Ge2Sn2S3Te (Cm) / HSE06 / calculated smallest direct gap: 0.431 eV
AgAlGeS4 (I-4) / LDA / onset of strong absorption (10 per μm): 2.391 eV / reflectance at 589 nm: 27.02 % / refractive index at 589 nm: 3.165 / extinction coefficient at 589 nm: 0.036 / refractive index at 193 nm: 2.347 / extinction coefficient at 193 nm: 1.818
HfIn₂MgO₆ (R3̄) / HSE06 / calculated band gap: 4.25 eV
Nb₂CdCa₃O₉ (P3̄m1) / r2SCAN / electron effective mass: 0.78 electron masses